DFT results

1. clean Mo(110) surface, band of the symmetric Mo-F stretch of F bonded to three Mo (one mode per cell) at the reacting site before the step F* + SiMe3* → SiMe3F (earlier: SiMe3F dissociates at its bond to F), 1.1 nm² surface cell: rev-vdW-DF2 (remark: such values missed their lab check in r2SCAN+rVV10) band position (harmonic approximation) 386 1/cm
2. clean Si(001)-2×1, strained by +1.5% in its plane, neutral P atom on Si's site, cell area 2.44 nm²: r2SCAN+rVV10 (remark: this method missed its lab check; the reference's carrier lies at the surface, so it depends on that one's depth) sixth-layer segregation energy relative to the ninth layer, negative if favourable -0.12 eV
3. clean hexagonal La<sub>2</sub>O<sub>3</sub>(0001), surface O atom (bonded to H and 3 La; donating an H bond to Br; 0.4 Å above the adsorbate-free surface's top heavy atom) beside reacted HBr (split into Br (on La) and H (on O)), at a coverage of 0.83/nm²: HSE06 ΔSCF on r2SCAN+rVV10 geometries (remark: its lab check passed, but had no case like this; other products may be lower; a little less sure, as it converged slowly) O 1s binding energy (referenced to the vacuum level of the adsorbate-free surface, calibrated to one measured line) 535.67 eV
4. second transition state in the aqueous cleavage of the Sn-O bond of Sn(OH)3-OZn(OH)(H2O)2 (a cluster model of an oxide of In, Ga, Zn or Sn, such as IGZO or ITO) by oxalic acid, 3 further explicit waters, etchant at 1 mol/L, a path on which the metal first binds the new group; at this point: Sn-O forms: ωB97M-V/SMD//B3LYP-D4 Wiberg bond index of the Sn–O bond to the leaving group 0.55, IAO partial charge of the central Sn 1.96 e, charge of the departing O atom in the intrinsic atomic orbital basis -0.94 e, Wiberg bond index of the forming Sn–O bond 0.07